Hf4Fe4Ir2Rh2AlIn3 (Fmm2) by HSE12s (remark: doubtful) -> calculated direct band gap 0.935 eV
AgSe2Sm (No. 166), with the lattice vectors of NaSmSe2 by PBEsol -> calculated band gap 0.0 eV
AgNi2IO6 (R3) by PBEsol+DMFT (remark: not the ground state) -> largest long-lived d-shell local moment in the paramagnetic state 1.907 Bohr magnetons, max. instantaneous d moment 1.935 Bohr magnetons
ordered TiSi1.25Ge0.75 (No. 8) by r²SCAN -> mean distance d_avg of the 10 nearest atoms from the Ti site 2.705 Å